Computed values

According to B3LYP-D4/C-PCM, aqueous SiF3-SbH2 (before any attack on the bond shown by the dash) has a Si(central)–Sb(leaving) bond length of 2.571 Å. According to B3LYP-D4/C-PCM, the second transition state in the aqueous cleavage of the Si-Sb bond of SiF3-SbH2 (a cluster model of antimony-doped silicon) by HF2⁻ (3 further explicit waters, etchant at 1 mol/L, associative path; at this point: Si-F forms and H transfer) has a Si(central)–Sb(leaving) bond length of 2.637 Å, an unsigned wavenumber of the imaginary mode of 144 1/cm, a bond-forming Si–F distance of 2.357 Å and a forming bond–leaving group bond angle of 82 deg.